DFT results

r²SCAN+D3(BJ) run on VPt3S3Se5 (space group Cm), sheet, 1 layer (remark: doubtful) finished: valence band maximum below the vacuum level = 5.57 eV